DFT results

Q: What does r2SCAN on r2SCAN+rVV10 geometries give for an O atom (in C4H11HfO3; bonded to C and Hf; one of 2 alike) of the adsorbed product of the step O-Hf(OEt)3* + H2O → O-Hf(OH)(OEt)2* + EtOH (earlier: Hf(OEt)4 monomer binds at O-H and loses OEt as EtOH) on α-cristobalite SiO₂ (101) with silanol number αOH = 4.9 nm⁻² (single silanols) (coverage 0.61 per nm²) (remark: the product may have lower forms)?
A: The Bader atomic charge q(O) in the electronic ground state is -1.22 e, the q_Bader(O) with the core hole (hole charge included) is -0.69 e and the Bader electrons gained by the adsorbate upon core-hole creation (overestimates the charge transfer) is 0.14.

Q: What does r²SCAN give for the Hᵢ-Nᵢ associate in monoclinic hafnium oxide (space group No. 14) (charge +2)?
A: The Bader charge on a single O atom at 3.9 Å from the defect centre is -1.33 e and the Bader charge on a single O atom at 4.2 Å from the defect centre is -1.33 e.

Task: estimate the r²SCAN result for a Li_Al center in α-alumina (space group No. 167) (charge -2, atom: O with 3 Al at 1.79 to 1.87 Å and 1 Li at 1.92 Å, 1.9 Å from the defect).
Answer: ground-state q_Bader(O) -1.65 e and Bader charge difference Δq of O (defective minus pristine crystal) 0.02 e